* Y7AlTcSi7O28 (space group P1): r²SCAN ΔE<sub>f</sub> -3.31 eV per atom
* TlCd<sub>2</sub>O<sub>5</sub>B (space group Pbam), (111) surface: r²SCAN E<sub>surf</sub> 0.81 J m⁻²
* NaLa2AuO6 (space group P21/c): HSEsol volume per atom 13.2 Å^3/atom
* V<sub>5</sub>Ag<sub>8</sub>Na<sub>2</sub>Rb<sub>3</sub>Cs<sub>2</sub>O<sub>20</sub> (space group I222): r2SCAN+rVV10 volume per atom 15.8 Å^3/atom
* nickel rhodium telluride (NiRhTe) (space group P4/nmm): r2SCAN+rVV10 ΔE<sub>f</sub> -0.05 eV per atom
* calcium phosphide (Ca<sub>3</sub>P<sub>2</sub>) (space group Ia-3): HSE06 computed min. direct gap 2.58 eV
* Ti<sub>8</sub>C<sub>2</sub>N (space group C2/m), He<sub>i</sub> center: r²SCAN (remark: in a cell of 22 atoms) He–host binding energy for a single guest atom -2.21 eV, partial atomic volume of a single added He atom 3.7 Å3
* Sb8Te (space group P-3m1), (01-12) surface: r2SCAN+D4 E<sub>surf</sub> 0.41 J m⁻²
* iron ruthenium iridium germanide (FeRuIrGe) (space group F-43m), (110) surface, slab: large: r²SCAN r²SCAN adsorption energy of F -0.62 eV
* GdAlO3 (space group Pnma): r²SCAN bulk modulus B 134 GPa [experiment: GdAlO3 (perovskite, Pnma): bulk modulus = 203 GPa (isotropic aggregate)]
* barium hafnium nitride (BaHf<sub>6</sub>N<sub>9</sub>) (space group P2/m): r²SCAN (remark: the magnetic order is undecided) maximum atomic magnetic moment μ<sub>max</sub> 0.16 μB, saturation magnetisation μ_0M_s 0.03 T, absolute DOS spin polarization at E<sub>F</sub> 31 %, E(lowest non-FM order) − E(FM) 0.0 meV per magnetic atom
* ReNb<sub>7</sub>Ta<sub>7</sub>IrO<sub>40</sub> (space group P1): r2SCANh volume per atom 17.4 Å^3/atom
* Cu2HgO4 (space group I41/a): DD-r2SCANH with spin-orbit coupling DD-r2SCANH minimum direct gap minus fundamental gap 0.02 eV
* potassium indium telluride (KInTe<sub>2</sub>) (space group I4/mcm), V<sub>Te</sub> center: the study of a defect in DD-RSH-CAM (with r2SCAN+rVV10's lattice and size correction) DD-RSH-CAM donor transition level below the conduction band minimum 1.16 eV, acceptor charge transition level (CTL) of the defect above E<sub>V</sub> in DD-RSH-CAM 1.93 eV, energy distance from the anion vacancy's deepest charge transition level to the closer band edge with the DD-RSH-CAM hybrid functional 0.97 eV
* KTiON (space group I212121): r²SCAN elastic shear modulus 27 GPa, Young's modulus (Y) 71 GPa
* K-Pt compound KPt<sub>2</sub> (space group Fd-3m): r²SCAN mass per unit volume 12.26 g/cm³, cohesive energy per atom 4.34 eV per atom, DOS at the Fermi level 0.365 per eV per atom
* manganese iron cobalt arsenide (Mn<sub>3</sub>FeCo<sub>4</sub>As<sub>2</sub>) (space group I4/mmm), (001) surface: r²SCAN E<sub>surf</sub> 0.77 J m⁻²
* scandium cobalt rhodium germanide (Sc<sub>2</sub>CoRhGe<sub>2</sub>) (space group P2<sub>1</sub>/m): r²SCAN bulk modulus B 136 GPa
* Al<sub>8</sub>PdCd<sub>7</sub>Cu<sub>8</sub>S<sub>24</sub> (space group Cm): r2SCANh volume per atom 20.3 Å^3/atom
* KCoGa6 (space group P4/mmm): r2SCAN+rVV10 mass per unit volume 5.75 g/cm³, E<sub>hull</sub> (compound itself excluded from the hull) 100 meV/atom, cohesive energy per atom 3.14 eV per atom, DOS at the Fermi level 0.30 per eV per atom
* gallium aluminum oxide (GaAlO<sub>3</sub>) (space group R-3), neutral V<sub>O</sub> center, μ_O at the O-rich limit: HSE06 formation energy E<sub>f</sub> 5.62 eV
* mercury zinc beryllium telluride (HgZn<sub>2</sub>Be<sub>2</sub>Te<sub>5</sub>) (space group I-4m2), H<sub>i</sub> center: r2SCAN+rVV10, against HSE06's band edges E<sub>C</sub> − E<sub>D</sub> 1.39 eV, energy of the defect's acceptor level (E<sub>VBM</sub> = 0) 0.60 eV, depth of the deepest CTL from the closest band edge 0.60 eV, formation energy of H_i⁺ at the VBM 1.21 eV
* CsBa<sub>3</sub>CN<sub>5</sub>F<sub>4</sub> (space group P-42m): G₀W₀@r2SCAN computed E<sub>g</sub>^G₀W₀ 5.48 eV
* V-Mn-Co compound VMn<sub>3</sub>Co<sub>4</sub> (space group Im-3m): r²SCAN maximum atomic magnetic moment μ<sub>max</sub> 3.29 μB, saturation magnetisation μ_0M_s 1.70 T, absolute DOS spin polarization at E<sub>F</sub> 69 %
* Pd-Tl compound Pd<sub>19</sub>Tl<sub>5</sub> (space group Pmmm): r²SCAN computed band gap 0.00 eV
* lithium bismuth telluride (Li<sub>6</sub>Bi<sub>7</sub>Te<sub>14</sub>) (space group P2/m): r2SCAN+rVV10 bulk modulus B 32 GPa
* europium tantalum oxide (EuTa<sub>7</sub>O<sub>19</sub>) (space group P-6c2): r²SCAN elastic shear modulus 49 GPa, Young's modulus (Y) 135 GPa
* LiSc<sub>8</sub>N<sub>4</sub>H<sub>7</sub>F<sub>20</sub> (space group P1): r²SCAN STH binding energy 1.57 eV, depth of the hole polaron level 3.07 eV
* brannerite-type ZnV2O6 (space group C2/m): the study of doping limits (r2SCAN, against HSE06's band edges) p-type Fermi-level pinning energy above the valence-band maximum 1.77 eV, n-type doping limit below the conduction band minimum 0.70 eV
* DyPaO4 (space group P42/mmc): r²SCAN volume per atom 12.8 Å^3/atom
* kusachiite (CuBi<sub>2</sub>O<sub>4</sub>), ion: O, by: vacancy, directions: 1: HSE06 (on a learned potential's structures, which DFT didn't relax again where its forces were small, with any size correction from that potential's own relaxations, and in HSE06's lattice) (remark: here with no correction for the supercell's size) O vacancy migration barrier along the lowest-energy path (HSE06) 0.69 eV
* Hf-Zr-Ag-Hg compound Hf<sub>2</sub>Zr<sub>4</sub>AgHg (space group Pmmm), (121) surface: r2SCAN+rVV10 E<sub>surf</sub> 2.02 J m⁻²